* NiAs-type CrTe [P63/mmc, no. 194], (10-10) surface plane, 3.5 Å thick film: PBEsol N(E) within ~0.2 eV of EF 0.336 states/eV per atom, electron spin polarization in an energy window around EF 64.78 %, maximum local spin moment 3.397 Bohr magnetons